Crystal	Symmetry	Functional	Bulk resistivity times mean free path along the axis where the product is largest [×10⁻¹⁶ Ω m²]
SrP5	P21/m	r2SCAN	127
NbPt3Al2	P4/mmm	r2SCAN	13.3
Ca2Mn2C2N	C2/m	r2SCAN	185
TaNi2Pt	Cmcm	r2SCAN	24.2